Computed values

| crystal | space group | method | remark | calculated energy band gap [eV] |
|---|---|---|---|---|
| Ba2FeReO6 | I4/mmm | hybrid DFT (HSE06) | - | 0.29 |
| Pd8SbTe2 | C2/m | DFT (r2SCAN) | - | 0.00 |
| monoclinic HoB12H12 | C2/c | hybrid DFT (HSE06) | 4f levels left out | 1.44 |
| orthorhombic Cu6Ag | Immm | DFT (r2SCAN) | - | 0.00 |
| orthorhombic BiMn2PtO8 | Cmmm | hybrid DFT (HSE06) | - | 0.00 |
| ScRu2In | P4/mmm | hybrid DFT (HSE06) | - | 0.00 |
| monoclinic Na2Rh3O6 | C2/m | hybrid DFT (HSE06) | - | 0.27 |
| monoclinic iron selenide | P2/c | r2SCAN+rVV10 | - | 0.07 |
| monoclinic Na2Au2PuSe4 | C2/m | hybrid DFT (HSE06) | - | 0.00 |
| monoclinic RbCoRhS3 | P21/m | DFT (r2SCAN) | - | 0.70 |
| rhombohedral Mg2ZnRuO6 | R3 | hybrid DFT (HSE06) | - | 0.65 |
| CdGa2Cl8 | C2/m | hybrid DFT (HSE06) | - | 5.18 |